DFT results

With r²SCAN, we obtain for magnesium at the copper position in Cu2O (Pn-3m, No. 224) (spin magnetic moments of 0 and 1 μB in charge states +1 and 0, respectively) (remark: it has rearranged away from the named sites; depends on the cell's size; such barriers missed their lab check, and real ones can be far lower) a classical electron trapping barrier from configuration-coordinate potential energy curves, defect charge +1 before capture of 0.19 eV, a Marcus barrier for conduction-band electron capture by the +1 charge state of 0.15 eV, a classical hole-capture energy barrier from the crossing of the configuration-coordinate curves, initial charge 0 of 0.66 eV and a non-radiative hole-capture barrier by Marcus theory, starting from charge state 0 of 1.08 eV.
Calculations on platinum at the zirconium position in m-ZrO2 (net magnetization 1 μB (q = -3), 0 μB (q = -4), metastable geometry for q = -4) with HISS (remark: one charge is never the lowest (negative U); it has rearranged away from the named sites; a lower electronic state was found; such barriers missed their lab check, and real ones can be far lower) yield a classical electron trapping barrier from configuration-coordinate potential energy curves, defect charge -3 before capture of 0.14 eV and a Marcus barrier for conduction-band electron capture by the -3 charge state of 0.12 eV.
With HISS, we obtain for C on As's site next to a vacancy of As in zinc-blende GaAs (F-43m) (net spin 1 μB at charge +1 and 0 μB at charge 0) (remark: one charge is never the lowest (negative U); one vibration describes it poorly; such barriers missed their lab check, and real ones can be far lower) a classical hole-capture energy barrier from the crossing of the configuration-coordinate curves, initial charge 0 of 0.09 eV.
With HSE06, we obtain for titanium at the yttrium position in cubic Y2O3 (Y site with 6 O ligands, mean bond length 2.28 Å, net spin moment 1 μB when the charge is 0 and 2 μB when it is -1) (remark: such barriers missed their lab check, and real ones can be far lower) a classical electron trapping barrier from configuration-coordinate potential energy curves, defect charge 0 before capture of 0.13 eV.
With HSE06, we obtain for tungsten at an interstitial site in monoclinic HfO2 (P21/c, No. 14) (spin magnetic moments of 0 and 1 μB in charge states +4 and +3, respectively) (remark: the spin is unsure; a lower electronic state was found; an unsure charge correction; such barriers missed their lab check, and real ones can be far lower) a classical electron trapping barrier from configuration-coordinate potential energy curves, defect charge +4 before capture of 1.68 eV and a Marcus barrier for conduction-band electron capture by the +4 charge state of 1.43 eV.
Calculations on Ga on Sn's site in rutile SnO2 (P42/mnm) (net spin 1 μB at charge 0 and 0 μB at charge -1) with DD-r2SCAN (remark: the carrier changes its orbital on the way; such barriers missed their lab check, and real ones can be far lower) yield a classical electron trapping barrier from configuration-coordinate potential energy curves, defect charge 0 before capture of 0.30 eV, a Marcus barrier for conduction-band electron capture by the 0 charge state of 0.39 eV and a non-radiative hole-capture barrier by Marcus theory, starting from charge state -1 of 0.00 eV.
With r²SCAN, we obtain for S on N's site next to a vacancy of Al in wurtzite AlN (P63mc) (net spin 1 μB at charge -1 and 0 μB at charge -2) (remark: such barriers missed their lab check, and real ones can be far lower) a classical electron trapping barrier from configuration-coordinate potential energy curves, defect charge -1 before capture of 1.52 eV, a Marcus barrier for conduction-band electron capture by the -1 charge state of 2.03 eV and a non-radiative hole-capture barrier by Marcus theory, starting from charge state -2 of 0.66 eV.
Calculations on the hydrogen-sulfur pair (H_i–S_N) in wurtzite GaN (P63mc, No. 186) (net magnetization 1 μB (q = +1), 0 μB (q = 0), metastable geometry for q = +1) with HISS (remark: one charge is never the lowest (negative U); the pair isn't bound at some charges; such barriers missed their lab check, and real ones can be far lower) yield a classical electron trapping barrier from configuration-coordinate potential energy curves, defect charge +1 before capture of 0.24 eV, a Marcus barrier for conduction-band electron capture by the +1 charge state of 0.42 eV, a classical hole-capture energy barrier from the crossing of the configuration-coordinate curves, initial charge 0 of 0.22 eV and a non-radiative hole-capture barrier by Marcus theory, starting from charge state 0 of 0.06 eV.